Al3InO4Cl4 (Fmm2)
functional: DFT (LDA)
remark: doubtful
directional harmonic mean hole mass ⟨1/m_h*⟩⁻¹: 2.083 mₑ

SrAu₂O₂ (I4₁/amd, tetragonal)
functional: LDA+U
directional harmonic mean hole mass ⟨1/m_h*⟩⁻¹: 0.215 mₑ

Rb₂K₂HgP₂ (R3̄m, rhombohedral)
functional: DFT-PBEsol
directional harmonic mean hole mass ⟨1/m_h*⟩⁻¹: 1.666 mₑ
polycrystalline shear modulus in the Voigt-Reuss-Hill approximation: 7.85 GPa
Hill-averaged Young's modulus: 20.43 GPa
single-crystal elastic constant C11: 29.03 GPa
single-crystal elastic constant C12: 9.92 GPa

As₄S₅ (P2₁, monoclinic)
functional: rVV10
directional harmonic mean hole mass ⟨1/m_h*⟩⁻¹: 1.153 mₑ
polycrystalline shear modulus in the Voigt-Reuss-Hill approximation: 7.19 GPa
Hill-averaged Young's modulus: 18.23 GPa
Voigt-Reuss-Hill Poisson ratio ν_VRH: 0.268

Sc2ZnO4 (R3m)
functional: vdW-DF-cx+U
directional harmonic mean hole mass ⟨1/m_h*⟩⁻¹: 0.978 mₑ

VFe₄AlSi₂ (R3̄m, rhombohedral)
functional: HISS
remark: doubtful
directional harmonic mean hole mass ⟨1/m_h*⟩⁻¹: 1.119 mₑ

KMg₄SbBi₂ (P4/mmm, tetragonal)
functional: DFT (r2SCAN)
directional harmonic mean hole mass ⟨1/m_h*⟩⁻¹: 0.406 mₑ

InAl₄P₃As₂ (Imm2, orthorhombic)
functional: TASK
directional harmonic mean hole mass ⟨1/m_h*⟩⁻¹: 0.351 mₑ

RbNaLi2Se2 (P4mm)
functional: PBEsol+SOC
remark: doubtful
directional harmonic mean hole mass ⟨1/m_h*⟩⁻¹: 0.870 mₑ

Hg₃ZnS₃Te (R3m, rhombohedral)
functional: TASK
directional harmonic mean hole mass ⟨1/m_h*⟩⁻¹: 0.226 mₑ

Lu₂S₂Te (Immm, orthorhombic)
functional: optB88-vdW
directional harmonic mean hole mass ⟨1/m_h*⟩⁻¹: 0.314 mₑ

ordered AlAs₀.₂₅Sb₀.₇₅ (Pmm2, orthorhombic)
functional: r2SCAN+D4
remark: doubtful
directional harmonic mean hole mass ⟨1/m_h*⟩⁻¹: 0.225 mₑ

Cs3VO2S2 (Imm2)
functional: DFT (r2SCAN)
remark: doubtful: it relaxed to a cell whose proportions differ from the given one's by over 8%
directional harmonic mean hole mass ⟨1/m_h*⟩⁻¹: 1.969 mₑ

AlInSi₂S₆ (Cm, monoclinic)
functional: LMBJ
directional harmonic mean hole mass ⟨1/m_h*⟩⁻¹: 1.425 mₑ

CdHg₄S₃Te₂ (Cm, monoclinic)
functional: hybrid DFT (HSE06)
remark: doubtful: the gap is so narrow that the bands may be inverted
directional harmonic mean hole mass ⟨1/m_h*⟩⁻¹: 0.071 mₑ

BeCdZn₂Te₄ (P4̄m2, tetragonal)
functional: DFT (r2SCAN)
directional harmonic mean hole mass ⟨1/m_h*⟩⁻¹: 0.265 mₑ